DFT results

Formula & Symmetry & System & Method & Remark & Total energy minus that of the Amm2 configuration in which 67% of pairs are unlike [meV per atom] \\
\hline
orthorhombic MgCd$_{2}$Y$_{3}$Au$_{2}$Ag & Amm2, no. 38 & Amm2-type order, 33% pairs of dissimilar atoms & hybrid DFT (HSE06) & doubtful: it includes the strain energy of another functional's geometry & 5.379 \\